Simulation summary

Si2CN4 (Aea2) (+2% (001) biaxial strain) was studied in PBEsol (remark: doubtful), where its hole effective mass (harmonic mean over directions) equals 1.732 mₑ.
ordered CdS0.25Se0.75 (Cm) (+3% [010] uniaxial strain) was studied in PBEsol, where its hole effective mass (harmonic mean over directions) equals 0.185 mₑ, its strain energy equals 3.187 meV atom⁻¹ and its tension-positive uniaxial stress equals 1.298 GPa.
cubic BaZrO3 (Pm-3m) was studied in GLLB-SC (remark: doubtful), where its hole effective mass (harmonic mean over directions) equals 1.536 mₑ.
CuGaCl4 (copper gallium chloride) (P2/m) was studied in optB88-vdW (remark: doubtful), where its hole effective mass (harmonic mean over directions) equals 5.046 mₑ.
GaInBN3 (P3m1) was studied in PBE, where its hole effective mass (harmonic mean over directions) equals 0.389 mₑ.
Ga2TeSe (P-3m1) was studied in PBE+D3(BJ), where its hole effective mass (harmonic mean over directions) equals 0.134 mₑ, its modulus of rigidity (Hill average) equals 18.18 GPa, its polycrystalline Young's modulus (Hill) equals 45.17 GPa, its C11 equals 80.63 GPa and its C12 equals 21.27 GPa.
WMoSe4 (Pmmn) (+0.5% biaxial strain in the (010) plane) was studied in GFN1-xTB (tight binding), where its hole effective mass (harmonic mean over directions) equals 1.063 mₑ, its strain energy equals 0.547 meV atom⁻¹ and its average in-plane normal stress (+ tensile, − compressive) equals 0.886 GPa.
Within PBE+D3(BJ), AsSbSeTe2 (R3m) (remark: doubtful: the gap is so narrow that the bands may be inverted) is found to have a hole effective mass (harmonic mean over directions) of 0.122 mₑ.
A 2D sheet of WSSe (+3% in-plane uniaxial strain perpendicular to the shortest lattice vector) was studied in LDA, where its hole effective mass (harmonic mean over directions) equals 0.418 mₑ.
3R-MoSSe (R3m) (+2% [11-20] uniaxial strain) was studied in PBE+D3(BJ), where its hole effective mass (harmonic mean over directions) equals 0.717 mₑ, its strain energy equals 4.013 meV atom⁻¹ and its tension-positive uniaxial stress equals 3.551 GPa.
In2ClI (Amm2) was studied in vdW-DF-cx, where its hole effective mass (harmonic mean over directions) equals 0.333 mₑ.
Within r²SCAN, cubic double perovskite Ba2YNbO6 (remark: doubtful) is found to have a hole effective mass (harmonic mean over directions) of 1.451 mₑ.
Within LDA, tetragonal PbTiO3 (P4mm) (at 16 GPa) is found to have a hole effective mass (harmonic mean over directions) of 0.381 mₑ.
rock-salt CsF (Fm-3m) (at 1 GPa) was studied in r2SCAN+rVV10, where its hole effective mass (harmonic mean over directions) equals 1.732 mₑ.
Within PBEsol, BaHfS3 (barium hafnium sulfide) (P4mm) is found to have a hole effective mass (harmonic mean over directions) of 0.557 mₑ.
Within AM05, In3GaAlP5 (Imm2) (+1.8% shear strain between [100] and [010]) is found to have a hole effective mass (harmonic mean over directions) of 0.206 mₑ.
YScAlN3 (Imm2) (at 4 GPa) was studied in BLYP, where its hole effective mass (harmonic mean over directions) equals 0.403 mₑ.
Li3NbS4 (lithium niobium sulfide) (P-43m) was studied in PBE, where its hole effective mass (harmonic mean over directions) equals 2.132 mₑ.
MgSe2O5 (C2/c) was studied in mBJ, where its hole effective mass (harmonic mean over directions) equals 2.056 mₑ.
Within PBE, InGaAlP3 (indium gallium aluminum phosphide) (P3m1) is found to have a hole effective mass (harmonic mean over directions) of 0.284 mₑ.
Ag2PbGeSe4 (Ama2) was studied in r²SCAN, where its hole effective mass (harmonic mean over directions) equals 0.681 mₑ.
Within PBE, ordered Ba0.5Sr0.5TiO3 (P4/mmm) (cell parameters taken from BaSrHf2O6) (remark: doubtful) is found to have a hole effective mass (harmonic mean over directions) of 1.333 mₑ.
Sr3HfTi2O9 (strontium hafnium titanium oxide) (Cmmm) was studied in PBEsol, where its hole effective mass (harmonic mean over directions) equals 1.215 mₑ.
Within r²SCAN, gamma-CuBr (F-43m) is found to have a hole effective mass (harmonic mean over directions) of 0.639 mₑ. When CuBr (F-43m) is measured, the hole mass is 1.4 m_e (weighted average).
Within PBEsol, In4GaP5 (Imm2) (-1.2% uniaxial strain along [001]) is found to have a hole effective mass (harmonic mean over directions) of 0.143 mₑ, a strain energy of 0.696 meV atom⁻¹ and a tension-positive uniaxial stress of -0.734 GPa.
SnSiO4 (P2) (+1.5% uniaxial strain along [010]) was studied in PBEsol (remark: doubtful), where its hole effective mass (harmonic mean over directions) equals 4.870 mₑ.
Within PBE, K3TaSb2O9 (P-3m1) (remark: doubtful: the gap is so narrow that the bands may be inverted) is found to have a hole effective mass (harmonic mean over directions) of 1.276 mₑ.
HfSi2N4 (P21/m) was studied in PBEsol (remark: doubtful), where its hole effective mass (harmonic mean over directions) equals 1.530 mₑ.
ordered Mo0.5W0.5Te2 (C2/m) (+3.6% [010] uniaxial strain) was studied in LDA, where its hole effective mass (harmonic mean over directions) equals 1.192 mₑ.
SrAl2HfO6 (R32) (at 4 GPa) was studied in PBEsol (remark: doubtful), where its hole effective mass (harmonic mean over directions) equals 1.042 mₑ.
TiO2 (titanium oxide) (Fd-3m) (+2.4% (001) biaxial strain) was studied in GFN1-xTB (tight binding) (remark: doubtful), where its hole effective mass (harmonic mean over directions) equals 2.291 mₑ. Experiment gives unstrained TiO2 (anatase, I41/amd) a hole mass of 0.8 m_e (298 K).
Within mBJ+SOC, Pb4SSeTe2 (Pmm2) (-0.8% biaxial strain in the (010) plane) (remark: doubtful) is found to have a hole effective mass (harmonic mean over directions) of 0.080 mₑ.